| formula | space group | system | functional | remark | result |
|---|---|---|---|---|---|
| gas-phase dissociative electron attachment e⁻ + B(vinyl)2 → B(vinyl) + C2H3⁻ | - | - | PBE0-D3(BJ)//ωB97X-D3(BJ) | not checked against measurements | thermodynamic threshold energy at 0 K 3.90 eV |
| H-saturated Si(100)-2×1 (two H per dimer, one on each Si) | - | band of the bend of SiH bonded to three Si (2 modes per cell) at the reacting site before the step Si-H* + SiMe3(NMe2) → Si-SiMe3* + HNMe2, 1.2 nm² per periodic cell | DFT-PBEsol | not checked against measurements; rough, from few k-points | total in-plane IR intensity per cell (both components added) 580 km/mol |
| a free-standing (0001) film of 12 cation layers cut from α (corundum, R-3c) Al2O3 | - | indexed on a 4.8 × 4.8 × 13.0 Å cell, bare | one-shot HSE06 on r2SCAN+rVV10 orbitals and geometries | not checked against measurements | surface energy (mean of both faces) 1.74 J/m2; energy relative to the bulk α (corundum, R-3c) phase 176.8 meV per cation |
| polar orthorhombic (Pca21) ZrO2 with Ti on 6.25% of the cation sites | - | (111) film at -2% biaxial strain, one quasi-random Zr30Ti2O64 cell, uniform polarization reversal with the polar and spacer layers swapping roles | r2SCAN+rVV10 | this method missed its lab check; real films switch at far lower fields | Ec (intrinsic, max. path slope, forward) 8.3 MV/cm; backward-switching intrinsic Ec, from the steepest gradient of the energy–polarization path 8.3 MV/cm |
| an isolated pair of neutral P and Ge atoms | - | lowest electronic state found, head-on collision, by centre-of-mass energy | scalar-relativistic Hartree-Fock | not checked against measurements | closest-approach distance at 1 eV 1.763 Å; closest-approach distance at 3 eV 1.648 Å; closest-approach distance at 10 eV 1.458 Å; closest-approach distance at 30 eV 1.227 Å; closest-approach distance at 100 eV 0.934 Å; closest-approach distance at 300 eV 0.704 Å |
| amorphous HfO2 with 6.7 OH/nm² | - | reaction O-H* + WCl5 → O-WCl4* + HCl, 10 Pa gas pressure, 1.19 nm² cell | transition-state theory on rev-vdW-DF2//r2SCAN+rVV10 | this method missed its lab check on sticking probabilities; a higher saddle may lie on the way; one patch of a glass that a learned potential made; other bonds change too; the saddle may be that of another motion; with estimated vibrations | log10(k_rev/s⁻¹) at 250 °C 12.5; log10 γ (γ = reaction probability per collision) at 250 °C 0.0 |
| gaseous InBr2(SMe2) | - | name: dibromo(dimethyl sulfide)indium | ωB97M-V//ωB97X-D3(BJ) | not checked against measurements | AEA 2.88 eV |
| V–Nb pair (neutral atoms, isolated) | - | lowest state found, a positive value means Nb is the positive end of the dipole | scalar-relativistic r2SCAN | - | dipole moment at a separation of 1.2 Å 0.18 D; dipole moment at a separation of 1.3 Å -0.07 D; dipole moment at a separation of 1.4 Å -0.22 D; dipole moment at a separation of 1.5 Å -0.17 D; dipole moment at a separation of 1.6 Å 0.00 D; dipole moment at a separation of 1.8 Å 0.07 D |
| hydroxylated monoclinic ZrO2(-111) facet bearing 4.5 bridging OH groups per square nanometer | - | reaction O-H* + Hf(NMe2)4 → O-Hf(NMe2)3* + HNMe2 (Hf(NMe2)4 = tetrakis(dimethylamido)hafnium) at a full inhibitor layer of butanethiol (bound by BuSH + OH* → C4H9S* + H2O; 3.0 per nm²), less one molecule per cell,, 10 Pa gas pressure, 1.33 nm² cell | transition-state theory on HSE06-D3(BJ)//r2SCAN+rVV10 | not checked against measurements; an unconfirmed saddle; with estimated vibrations | Arrhenius activation energy referenced to the adsorbed state at 250 °C 0.69 eV; log10 of the rate constant from the adsorbed state in s⁻¹ at 250 °C 6.5; log10(k_rev/s⁻¹) at 250 °C 10.1; log10 γ (γ = reaction probability per collision) at 250 °C -3.9 |
| Ga-Zn-O in the amorphous phase (Ga:Zn at. ratio 5:1) | - | H atom (of a hydroxyl; nearest O at 0.964 and 2.08 Å; its O has Ga at 1.88 Å (which has 5 O), Zn at 2.20 Å (5 O)) at interstitial H (charge -1; as a hydroxyl; nearest metals Ga at 2.6 Å, Zn at 2.7 Å, Ga at 3.1 Å, Ga at 3.2 Å and Ga at 3.3 Å) | LAK on r2SCAN geometries | such values missed their lab check, which had only other elements; a learned potential made the glass; metals trap two of the electrons, and in HSE06 such forms are almost never as stable as charge +1; includes a lasting rearrangement of the glass | electric quadrupole coupling constant C_Q of the ²H nucleus 0.301 MHz; quadrupole asymmetry parameter η 0.02 |
| amorphous Si3N4 with 4.3×10¹⁴ cm⁻² NH2 and 4.3×10¹⁴ cm⁻² NH | - | reaction Zr(NMe2)4 → ZrC8H24N4* (in which the surface's N-Si bond parts; Zr(NMe2)4 = tetrakis(dimethylamido)zirconium), 10 Pa gas pressure, 1.16 nm² cell | transition-state theory on HSE06-D3(BJ)//r2SCAN+rVV10 | r2SCAN+rVV10 missed its lab check on sticking probabilities; its edge-sharing tetrahedra may be unusually reactive; one patch of a glass that a learned potential made; other bonds change too; the slab has a lower form; with estimated vibrations | log10 of the net turnover frequency in s⁻¹ at 150 °C, neglecting competing reactions -7.1; log10 of the net turnover frequency in s⁻¹ at 250 °C, neglecting competing reactions -7.0; log10 of the net turnover frequency in s⁻¹ at 350 °C, neglecting competing reactions -6.9; log10 of the net turnover frequency in s⁻¹ at 450 °C, neglecting competing reactions -6.8 |
| N dangling bond bonded to two Si, close to the interface of Si3N4 on (001) Si | - | 0.5 Å into the amorphous Si3N4 from interface 2, total charge 0, reaction: N• + H2 → N-H + H | RPBE + transition-state theory with a kT/h prefactor | one path at one site in one model; the released atom ends up bonded, not free; a carrier stays in the bands, so the reacting atoms have another charge; not checked against measurements | log10(k_forward [s⁻¹]), ZPE included, at 125 °C 10.2; log10(k_forward [s⁻¹]), ZPE included, at 400 °C 11.6; log10 of the backward rate constant in s⁻¹, including ZPE correction, at 125 °C -3.6; log10 of the backward rate constant in s⁻¹, including ZPE correction, at 400 °C 3.4 |
| amorphous oxide with a metal composition of In:Ga:Zn = 1:1:2 | - | Ga atom (bonded to 4 O at 1.83 to 1.89 Å), no defects, quench #2 | r2SCAN with semicore states | such values missed their lab check; a learned potential made the glass | NQCC C_Q for Ga-71 11.4 MHz |
| Ni-site Cl at the Σ11 symmetric tilt grain boundary with (113) boundary plane and [1-10] tilt axis in fluorite NiSi2 | - | one solute per 0.72 nm² of boundary area | DFT-PBEsol | not checked against measurements | Rice-Wang change in work of separation per solute atom, solute at its most stable site on either fracture surface (negative if embrittling) -3.09 eV |
| NH2/H-terminated AlN(10-10) (one NH2 on each surface Al, one H on each surface N) | - | band of the scissor of NH2 bonded to Al and Hf (mixed with the scissor of NH2 bonded to Al; one mode per cell) at the reacting site after the step N-H* + HfCl4 → N-HfCl3* + HCl, 0.9 nm² per periodic cell | rev-vdW-DF2 | the product may have lower forms | harmonic vibrational frequency 1504 1/cm |
| the aqueous cleavage of the Si-C bond of Si(OH)F2-CH2SiH3 (a cluster model of SiC or SiCO) by HF2⁻ | - | 3 further explicit waters, etchant at 1 mol/L, associative path | DLPNO-CCSD(T)/CBS//B3LYP-D4 plus ωB97M-V/SMD solvation | this method missed its lab check | reactant-complex free energy at 25 °C, referenced to the free reactants 18.8 kJ/mol; Gibbs energy of the first transition state relative to the separated reactants (Si-F forms and Si-O forms, 25 °C) 90.2 kJ/mol; free energy of intermediate 1 (adduct) at 25 °C with respect to the separated reactants 47.1 kJ/mol; G(TS2) − G(separated reactants) for Si–O bond breaking with H transfer at 25 °C 87.7 kJ/mol; free energy of intermediate 2 (an adduct) with respect to the isolated reactants at 25 °C 23.6 kJ/mol; Gibbs energy ΔG of transition state 3 (silicon–fluorine bond formation) at 25 °C with respect to the reactants at infinite separation 64.3 kJ/mol |
| InGaZnO4 (R3m) with H on 1.56% of the O sites (7.7×10²⁰ cm⁻³) | - | crystal with Ga and Zn in separate layers, periodic array of neutral dopants, site beside 1 Ga and 3 Zn, at the undoped r2SCAN lattice, no spin-orbit coupling | DFT-r2SCAN | the same calculation in HSE06 missed its lab check | calculated band gap change of the undoped host at the same electron concentration in a jellium background -0.001 eV; blue shift of the absorption edge of the undoped host at the same electron concentration in jellium 1.007 eV; optical effective mass for the same electron doping modelled by a uniform neutralising background instead of dopants 0.390 mₑ; unscreened plasma frequency of the undoped host with the same number of electrons in a jellium background 1.65 eV |
| clean W(110) surface | - | surface W atom (bonded to 10 W, and to Cl of the adsorbate; level with the adsorbate-free surface's top heavy atom) beside intact adsorbed MoO2Cl2, adsorbed at a surface density of 0.88 × 10¹⁴ per cm² | r2SCAN on r2SCAN+rVV10 geometries | partly dissociated, with a bond stretched by over 18%; at best metastable, as a reacted form is lower | ground-state Bader charge of W 0.11 e; Bader charge on core-ionised W, counting the hole's positive charge -0.46 e |
| 4H-SiC | P63mc | Ir on Si's site, on the hexagonal site of Si, net spin 0 μB at charge +1 and 1 μB at charge 0 | r2SCAN + one-dimensional multiphonon theory with HSE06 coupling | other routes probably dominate; such values missed their lab check badly, and real capture can be far faster | direct multiphonon hole capture cross-section at 300 K, charge state 0 1e-22 cm² |
| self-supporting (100)-cut sheet of tetragonal anatase (I41/amd) TiO2 made up of 8 layers of cations | - | 2×1 slab, coverage of 10 H2O per 72 Å² on each face | r2SCAN on r2SCAN+rVV10 geometries | the same calculation in r2SCAN+rVV10 missed its lab check | surface energy (mean of both faces, relative to the crystal and free H2O at 0 K) -0.93 J/m2; average adsorption energy E_ads per H2O molecule, referenced to the clean slab (negative if favourable) -0.768 eV |
| the aqueous equilibrium [Cu(H2O)6]²⁺ + H2PO4⁻ ⇌ [Cu(H2PO4)(H2O)5]⁺ + H2O | - | ligand, in any protonation state: phosphate | PBE0-D3(BJ)/SMD//B3LYP-D4 with no outer waters | the same calculation in ωB97M-V/SMD missed its lab check; the method's mean absolute error on like measurements is 8.8 log units | log K for binding at 25 °C 7.0 |
| S–Au pair (neutral atoms, isolated) | - | ΔE = E_pair − ΣE_atom, lowest electronic state identified | scalar-relativistic LDA | not checked against measurements | interaction energy at a separation of 0.3 Å 7400.1 eV; interaction energy at a separation of 0.35 Å 4972.5 eV; interaction energy at a separation of 0.4 Å 3451.0 eV; interaction energy at a separation of 0.45 Å 2443.5 eV; interaction energy at a separation of 0.5 Å 1766.8 eV; interaction energy at a separation of 0.6 Å 985.6 eV |
| bare Ru(0001) versus methylated amorphous SiO2 (a model of SiOCH), with 2.8 Si-CH3 and 1.4 OH per nm² | - | initial uptake of bis(acetylacetonato)dicarbonylruthenium after the inhibitor (dimethylamino)trimethylsilane (100 Pa; a full layer wherever it stays), precursor at 10 Pa | transition-state theory on optB88-vdW//r2SCAN+rVV10 (no better than guessing on published processes) | r2SCAN+rVV10 missed its lab check on sticking probabilities; first steps on ideal surfaces, not a film's selectivity; one patch of a glass that a learned potential made; the slab may have a lower form; this approach missed its lab check on selectivity; uptake on Ru(0001) is rough; uptake on SiOCH is rough | log10 of the uptake selectivity for Ru(0001) over SiOCH (ratio of rates) at 150 °C 14.1 |
| LaRhGe3 | I4mm | r2SCAN structure | r2SCAN + spin-orbit coupling + Boltzmann transport with a constant mean free path | the same calculation in r2SCAN missed its lab check | nH(295 K) from the magnitude of the mean Hall coefficient 3.45 ×10²² cm⁻³; μH(295 K) per nm of mean free path 0.912 cm² V⁻¹ s⁻¹ |
| Zn(C2H5)(acac) adsorbed on Mo(110) | - | acac: acetylacetonate | rev-vdW-DF2 | some starts fell apart, so it may be short-lived | d_min(Zn–Mo), adsorbate Zn to surface Mo 2.72 Å; d_min(H–Mo), adsorbate H to surface Mo 2.04 Å; d_min(C–Mo), adsorbate C to surface Mo 2.26 Å; d_min(O–Mo), adsorbate O to surface Mo 2.04 Å; internal Zn-C bond length of the adsorbate 1.98 Å; d_max(C-C) within the adsorbate 1.52 Å |
| amorphous Ga2O3 | - | O atom (bonded to 3 Ga; to 4 Ga without the defect; 2.02 Å from the defect) at an O vacancy (charge +2; the missing O was bonded to 3 Ga; nearest metals Ga at 2.2 Å, Ga at 2.3 Å, Ga at 2.7 Å, Ga at 3.3 Å and Ga at 3.8 Å) | HSE06 on r2SCAN geometries | such values missed their lab check; a learned potential made the glass | NQCC C_Q for ¹⁷O 4.56 MHz |
| gaseous Te(SiMe3) | - | name: (trimethylsilyl)tellurium | binary-encounter-Bethe (BEB) theory on Hartree-Fock orbitals with an ωB97M-V threshold | not checked against measurements | peak total electron-impact ionisation cross-section 17.2 Å²; electron energy at the peak of the ionisation cross section 62 eV |
| third transition state in the aqueous cleavage of the Si-Si bond of Si(GeH3)(SiH3)(OH)-SiH3 (a cluster model of SiGe) by F⁻ | - | 3 further explicit waters, etchant at 1 mol/L, associative path; at this point: H transfer | B3LYP-D4/C-PCM | - | length of the Si–Si bond to the leaving group 4.045 Å; imaginary frequency (absolute value) 900 1/cm |
| polar o-phase of Hf0.5Zr0.5O2 (Pca2₁) | - | σ = 0, Hf16Zr16O64 SQS (one configuration), lowest path found for P reversal of 32 f.u., no constraint on the path | DFT-r2SCAN | not checked against measurements | polarisation switching barrier 61.4 meV per formula unit |
| gas-phase ion-pair formation e⁻ + BH2(OtBu) → BH2⁻ + OtBu⁺ (rearranged) + e⁻ | - | - | ωB97M-V//ωB97X-D3(BJ) | not checked against measurements; a ground state's spin is unsure | thermodynamic threshold energy at 0 K 11.62 eV |
| interstitial B at the metastable form of the coincidence interface of Al-terminated θ-CuAl2(001) with Ta-terminated WC-type TaN(0001) | - | solute coverage 1 atom per 1.08 nm², 3:15 coincidence cell, 15° rotation, TaN strained 0.1% and -3.7% | DFT-PBEsol | the same calculation in r2SCAN missed its lab check; an idealized interface, with no sites tried inside the TaN; the clean interface may be only metastable; the fracture surfaces are metastable; the conductor would break within itself first | Rice-Wang embrittlement energy per solute atom, signed negative for embrittlers and positive for cohesion enhancers, solute ending up on the TaN fracture surface 0.66 eV |
| titanium-doped wurtzite GaN (18.8% of the cation sites) with 6.25% compensating cation vacancies | - | stress-free, Ga36Ti9N48 SQS supercell, one configuration | r2SCAN+rVV10 | - | V/N_cation 22.97 Å³; c/a 1.603; ⟨u⟩ 0.3815 |